{"formula": "AgCuGa2S2Te2", "sg": "C2", "xc": "PBEsol", "bulk elastic modulus [GPa]": 62}
{"formula": "CaLaCoGa", "sg": "F-43m", "xc": "HSE06", "remark": "not the ground state", "bulk elastic modulus [GPa]": 47}
{"formula": "K2ZrTaO6", "sg": "Fm-3m", "xc": "PBEsol", "bulk elastic modulus [GPa]": 167}
{"formula": "Cs2SeN2", "sg": "R-3m", "xc": "BEEF-vdW", "bulk elastic modulus [GPa]": 12}
{"formula": "Y2Rh3Cu", "sg": "R-3m", "xc": "MACE-MPA-0 (machine-learned potential)", "bulk elastic modulus [GPa]": 124}
{"formula": "CaAuHg3", "sg": "I4mm", "xc": "PET-OMat-S (machine-learned potential)", "bulk elastic modulus [GPa]": 36}
{"formula": "Mg3RhAg2", "sg": "P4/mmm", "xc": "PET-MAD-S 1.6 (machine-learned potential)", "bulk elastic modulus [GPa]": 78}
{"formula": "CuGePS", "sg": "R3m", "xc": "HISS", "bulk elastic modulus [GPa]": 90}
{"formula": "YSc2GaN4", "sg": "Cmmm", "xc": "PET-OMat-S (machine-learned potential)", "bulk elastic modulus [GPa]": 174}
{"formula": "MnLi5", "sg": "Cmmm", "xc": "PBEsol", "remark": "not the ground state", "bulk elastic modulus [GPa]": 19}
{"formula": "Ti3Mo2Cu", "sg": "P4/mmm", "xc": "optPBE-vdW", "bulk elastic modulus [GPa]": 146}
{"formula": "SbInO3", "sg": "Pnma", "xc": "MACE-MPA-0 (machine-learned potential)", "bulk elastic modulus [GPa]": 109}
{"formula": "YZnSi", "sg": "I41md", "xc": "SevenNet-l3i5 (machine-learned potential)", "bulk elastic modulus [GPa]": 85}
{"formula": "TiV2Au", "sg": "F-43m", "xc": "PBEsol", "bulk elastic modulus [GPa]": 183}
{"formula": "TaCu2Zn3", "sg": "P4/mmm", "xc": "vdW-DF2", "bulk elastic modulus [GPa]": 95}
{"formula": "SrGeSn2O6", "sg": "Imm2", "xc": "PBEsol", "remark": "doubtful: this method may have relaxed the cell to another structure than the given one", "bulk elastic modulus [GPa]": 127}